Computed values

Crystal & System & Theory & Shortest ruthenium-ruthenium bond from adsorbate to surface [Å] & Shortest N-Ru distance (adsorbate N, surface Ru) [Å] & Shortest C-Ru distance (adsorbate C, surface Ru) [Å] & Length of the longest Ru-N bond within the adsorbed species [Å] & Length of the longest C-N bond within the adsorbed species [Å] & C–C bond length in the adsorbate [Å] \\
\hline
Ru(Me-amd)(CO)2 adsorbed on Ru(0001) & Me-amd: N,N'-dimethylacetamidinate & rev-vdW-DF2 & 2.52 & 2.08 & 2.04 & 2.12 & 1.48 & 1.51 \\